## CdHgZnTe3 (P3m1, No. 156), -2.4% (0001) biaxial strain
PBEsol results
lowest zone-centre optic mode frequency (negative when imaginary): 22.08 cm-1

## Mg4AlSb (R-3m, No. 166)
PET-OMAD-S (machine-learned potential) results
ΔHf: -0.11 eV per atom

## Mg4As2Te (P4/mmm, No. 123)
MACE-MPA-0 (machine-learned potential) results
remark: without LO-TO splitting
maximum zone-center phonon frequency (no LO-TO splitting): 298 cm-1

## HfZr2N3 (P2/m, No. 10)
PBE results
volume per atom: 12.0 A^3/atom

## PbCdSSe (Pmm2)
PET-OMat-S (machine-learned potential) results
lowest zone-centre optic mode frequency (negative when imaginary): 32.07 cm-1

## BeCd4Zn3Te8 (Pm, No. 6), +1% (100) biaxial strain
PBE+D3(BJ) results
electron effective mass m*: 0.11 m₀

## Li2BiNbO6 (R3, No. 146)
PW91 results
calculated minimum vertical band gap: 1.505 eV

## SnPtS4 (C2/m, No. 12), +1.5% (001) biaxial strain
HSE06@PBE results
calculated band gap Eg: 1.27 eV

## famatinite Ga3AlAs4, +1.5% biaxial strain in (100), no Poisson relaxation
PET-OMat-S (machine-learned potential) results
remark: without LO-TO splitting
maximum zone-center phonon frequency (no LO-TO splitting): 331 cm-1

## LiLa3In4 (I4mm)
PBEsol results
volume per atom: 27.9 A^3/atom

## TiSnS4 (P-6m2)
rVV10 results
volume per atom: 21.3 A^3/atom

## MgCd2HgS4 (P1), P1 order with 67% unlike pairs
MACE-MPA-0 (machine-learned potential) results
volume per atom: 25.7 A^3/atom